First-principles data

compound; symmetry; case; measured; functional; remark; result
MgIn2; No. 65; -; -; DFT (r2SCAN); -; "logarithmic mean energy of the phonons that couple in r2SCAN 8.2 meV; London penetration depth without defects in r2SCAN 30 nm; coherence length without defects in r2SCAN 755 nm; spread of the superconducting gap over the Fermi surface in r2SCAN 36 %; product of λ and the phonons' mean square energy in r2SCAN 77 meV²"
scandium oxychloride; No. 59; -; -; r²SCAN, of the electrons alone, at long wavelengths; -; "birefringence 0.182; refractive index 1.862"
CsBrCl4; I4/mcm; -; -; r²SCAN+rVV10; -; "density 2.80 g/cm³; energy above competing phases 103 meV/atom; cohesive energy 2.11 eV/atom"
Li2HgCl4; No. 121; -; -; DFT (PBEsol); -; density 3.45 g/cm³
Au2GeS3; No. 36; -; -; DFT (r2SCAN); -; net moment 0.00 μB/atom
SrAuGe; No. 194; -; -; DFT (r2SCAN); -; calculated band gap 0.00 eV
CsBiF4; No. 4; -; -; rev-vdW-DF2; -; calculated band gap 4.90 eV
lithium indium telluride; No. 115; -; LiInTe2 (tetragonal, I-42d): density = 4.87 g/cm³; r²SCAN+rVV10; -; "density 4.82 g/cm³; energy above competing phases 7 meV/atom; cohesive energy 3.06 eV/atom"
ScTeCl; No. 12; -; -; r²SCAN, of the electrons alone, at long wavelengths; -; "birefringence 0.693; refractive index 2.615"
Ac2H; R3m; -; -; r²SCAN+rVV10; -; "density 7.63 g/cm³; energy above competing phases 65 meV/atom; cohesive energy 3.62 eV/atom; states at Fermi level 0.65 per eV per atom"
LuAl(BO3)2; R-3; -; -; DD-r²SCANH with spin-orbit coupling; -; calculated band gap 9.61 eV
NiCrF6; No. 148; -; -; r²SCAN+U; -; energy of formation -2.53 eV/atom
α-lead fluoride; No. 62; -; formation enthalpy = -677 kJ/mol (orthorhombic); r²SCAN+rVV10; -; energy of formation -2.59 eV/atom
Ra7BaPt; No. 71; -; -; DFT (r2SCAN); -; volume 65.5 Å³/atom
SbAsI4Br2; No. 1; window: 150 450; -; r²SCAN+rVV10; -; "strongest Raman line between 150 and 450 cm⁻¹ 168 cm⁻¹; scattering efficiency of the strongest Raman line between 150 and 450 cm⁻¹ 2111.3 10⁻⁹ per cm and steradian; scattering efficiency of all the Raman lines between 150 and 450 cm⁻¹, longitudinal ones aside 6249.2 10⁻⁹ per cm and steradian; share of the strongest Raman line between 150 and 450 cm⁻¹ in the spectrum's area 11 %; highest vibration at the zone centre, without the longitudinal shift 208 cm⁻¹"
LiRhSeS; No. 156; temperature: 300, bands: hse06, carriers: holes, doping: 19; -; AMSET without the carriers' screening of phonons (r²SCAN's bands fitted to HSE06's, without spin-orbit coupling); -; Seebeck coefficient with 10¹⁹ holes per cm³ at 300 K by AMSET 513 μV/K
NiSeS; No. 31; -; -; DFT (r2SCAN); -; energy of formation -0.35 eV/atom
NaAlGeO4; No. 82; -; -; DFT (r2SCAN); -; "density 3.18 g/cm³; energy above competing phases 22 meV/atom; cohesive energy 5.26 eV/atom"
GaGeSiAs; No. 160; -; -; DFT (r2SCAN); without LO-TO splitting; top optical phonon 406 cm-1
SnBrCl; No. 62; -; -; DFT (r2SCAN); -; "field gradient Vzz at Cl 5.32 10²¹ V/m²; asymmetry η of the gradient at Cl 0.37; quadrupole resonance frequency of ³⁵Cl 5.38 MHz; quadrupole coupling of ³⁵Cl 10.51 MHz"
Pa3Pt2Cd4; No. 189; -; -; DFT (r2SCAN); the magnetic order is undecided; net moment 0.00 μB/atom
Zr4CON2; No. 139; -; -; DFT (r2SCAN); -; energy of formation -1.93 eV/atom
MnPtI6; No. 148; -; -; r²SCAN+U; -; "density-of-states mass of the electrons 2.76 mₑ; electrons' least distance to the next band, among the states near their edge 0.03 eV; electron mass in the lightest direction 1.26 mₑ; electron mass in the heaviest direction 2.20 mₑ; electrons' distance to the next band at their edge 0.13 eV; density-of-states mass of the holes 2.07 mₑ"
lanthanum dysprosium oxide; No. 156; -; -; PET-OMat, quasi-harmonic to first order, on a structure that the potential relaxed and DFT didn't; -; "mean linear thermal expansion at 300 K by a learned potential 12.8 10⁻⁶/K; mean linear thermal expansion from 300 to 1000 K by a learned potential 13.8 10⁻⁶/K; mean Grüneisen parameter at 300 K by a learned potential 1.87; thermal pressure coefficient at 300 K by a learned potential 4.33 MPa/K; thermal expansion along a at 300 K by a learned potential 10.8 10⁻⁶/K; thermal expansion along b at 300 K by a learned potential 10.8 10⁻⁶/K"
BaPb2IF5; No. 129; -; -; DFT (r2SCAN); -; net moment 0.00 μB/atom
ScOI; P4/nmm; -; -; DFT (r2SCAN); -; "hole mass in the heaviest direction 6.89 mₑ; holes' distance to the next band at their edge 0.16 eV; electrons' least distance to the next band, among the states near their edge 0.00 eV; holes' least distance to the next band, among the states near their edge 0.00 eV; mean hole mass within the layers in r2SCAN 0.40 mₑ"
CrSI; F-43m; -; -; r²SCAN+rVV10; -; energy of formation -0.81 eV/atom
Ti4CNH2; R-3m; -; -; phonons alone in r²SCAN, at 300 K; -; mean free path of electrons at 300 K in r2SCAN 4.2 nm
LiNbRhIn; No. 216; -; -; evGW0; -; calculated band gap 0.87 eV
NaLaRuH6; F-43m; -; -; at 0 K, r²SCAN; -; "largest clamped Pockels coefficient r 9.93 pm/V; clamped n³r in the best direction 108.1 pm/V; largest clamped n³r over the permittivity along the field 9.11 pm/V"
LiSrP; No. 194; -; -; DD-r²SCANH with spin-orbit coupling; -; calculated band gap 2.40 eV
Mn2Pd4As; No. 139; -; -; DFT (r2SCAN); -; "density 9.26 g/cm³; energy above competing phases 42 meV/atom; cohesive energy 4.11 eV/atom; states at Fermi level 0.24 per eV per atom"